Calculated properties

We ran revPBE on BC8 germanium (at p = 1 GPa) and found that its average DOS within approximately ±0.2 eV of the Fermi level is 0.177 states/eV per atom.

We ran PBE on WVS4 (P-6m2, No. 187) ((0001) in-plane biaxial strain of -3%, no out-of-plane cell relaxation) and found that its average DOS within approximately ±0.2 eV of the Fermi level is 0.343 states/eV per atom, its spin polarization ratio near the Fermi energy is -19.29 % and its largest single-site spin moment (m_max) is 0.680 Bohr magnetons.

We ran PBEsol on Sn3C5 (P-43m, No. 215) (remark: doubtful) and found that its average DOS within approximately ±0.2 eV of the Fermi level is 0.133 states/eV per atom.

We ran PBEsol on NiRu (Pm-3m, No. 221) (at p = 1.5 GPa) and found that its average DOS within approximately ±0.2 eV of the Fermi level is 1.119 states/eV per atom, its avg. Fermi velocity v_F is 4.293 10⁵ m/s, its elastic tensor component C11 is 255.0 GPa, its elastic tensor component C12 is 312.6 GPa and its elastic tensor component C44 is 212.5 GPa.

We ran PBEsol on WNbC (R3m, No. 160) (with the lattice vectors of WMoC) and found that its average DOS within approximately ±0.2 eV of the Fermi level is 0.572 states/eV per atom, its avg. Fermi velocity v_F is 5.491 10⁵ m/s, its Drude plasma energy ħω_p averaged over directions is 6.429 eV, its intraband plasma frequency ω_p (E ∥ ab) is 6.534 eV, its Drude ħω_p (c-axis component) is 6.212 eV and its bulk resistivity × MFP, directional mean is 7.214 10⁻¹⁶ Ω m².

We ran PBE on TaAg (Cmmm, No. 65) and found that its average DOS within approximately ±0.2 eV of the Fermi level is 0.669 states/eV per atom and its avg. Fermi velocity v_F is 5.575 10⁵ m/s.

We ran optB86b-vdW on Fe4RhCo3 (P4/mmm, No. 123) and found that its average DOS within approximately ±0.2 eV of the Fermi level is 0.873 states/eV per atom, its spin polarization ratio near the Fermi energy is -64.26 % and its largest single-site spin moment (m_max) is 2.781 Bohr magnetons.

We ran r2SCAN on AuAg2In2 (Aea2, No. 41) (at p = 8 GPa) (remark: doubtful) and found that its average DOS within approximately ±0.2 eV of the Fermi level is 0.356 states/eV per atom.